First-principles data

We ran r²SCAN+rVV10 on a bilayer of α-In2Se3 (fourfold side down) on α-In2Se3 (fourfold side up) in AcBbA AbBcA stacking (vertical pressure P$_z$ = 1 GPa, site labels in bottom-up order, uppercase anions) (remark: not checked against measurements; a layer's own planes slip at some shifts, so it may keep its form only by symmetry) and found that its energy (enthalpy) relative to AcBbA BcCaB stacking is 157.05 meV per unit cell and its interlayer gap Δz between the interfacial atomic planes is 3.689 Å.